RPBE//r2SCAN+rVV10 gives the reaction Al(C2H5)* + 2 F* → Al vacancy + AlF2(C2H5)(g) at a top Al atom (originally bonded to 6 F) on α-AlF₃(01-12) at its sixfold-coordinated site (1.92 nm² surface cell) (remark: not checked against measurements) an energy cost of releasing the etch product from the surface into the gas phase of 2.84 eV. RPBE//r2SCAN+rVV10 predicts that the reaction Zr(tfac)3* + F* → ZrF(tfac)3(g) (tfac = trifluoroacetylacetonate) at the added Zr atom (originally bonded to 6 F) on β-ZrF₄(100) + 1 ZrF₄ unit (1.54 nm² surface cell) (remark: not checked against measurements; crowded by its periodic images) has an energy cost of releasing the etch product from the surface into the gas phase of -0.91 eV. RPBE//r2SCAN+rVV10 gives the reaction CoBr* + Cl* → CoClBr(g) at the added Co atom (originally bonded to 4 Cl) on CoCl₂(10-14) with one added CoCl₂ unit (1.49 nm² surface cell) (remark: not checked against measurements; its electronic state is in doubt) an energy cost of releasing the etch product from the surface into the gas phase of 0.33 eV. RPBE//r2SCAN+rVV10 predicts that the reaction Mn(acnac)* + Cl* → Mn vacancy + MnCl(acnac)(g) (acnac = 4-iminopent-2-en-2-olate) at a top Mn atom (originally bonded to 5 Cl) on MnCl₂(10-14) (1.58 nm² surface cell) (remark: not checked against measurements) has an energy cost of releasing the etch product from the surface into the gas phase of 0.37 eV. RPBE//r2SCAN+rVV10 gives the reaction In(OH)2* + F* → In vacancy + InF(OH)2(g) at a top In atom (originally bonded to 6 F) on InF₃(01-12) (1.17 nm² surface cell) (remark: not checked against measurements) an energy cost of releasing the etch product from the surface into the gas phase of 3.30 eV. ωB97M-V//r2SCAN+rVV10 gives the reaction Ti(NMe2)2* + 2 F* → Ti vacancy + TiF2(NMe2)2(g) at a top Ti atom (originally bonded to 4 O and 2 F) on fluorinated anatase TiO₂(101) surface bearing 10.3 F per nm² (1.16 nm² surface cell) (remark: not checked against measurements; a state may be metastable) an energy cost of releasing the etch product from the surface into the gas phase of 3.99 eV. ωB97M-V//r2SCAN+rVV10 gives the reaction Cr(CH3COO)3* + 3 H* (on O) → Cr vacancy holding 3 H + Cr(CH3COO)3(g) at a top Cr atom (originally bonded to 5 O) on bare Cr₂O₃(01-12) surface (1.32 nm² surface cell) (remark: not checked against measurements; a state may be metastable; the last uptake includes an O atom's return to its site) an energy cost of releasing the etch product from the surface into the gas phase of 6.45 eV. ωB97M-V//r2SCAN+rVV10 gives the reaction SnI2* + 2 F* → Sn vacancy + SnF2I2(g) at a top Sn atom (originally bonded to 6 F) on SnF₄(001) (1.65 nm² surface cell) (remark: not checked against measurements; a state may be metastable) an energy cost of releasing the etch product from the surface into the gas phase of 2.81 eV.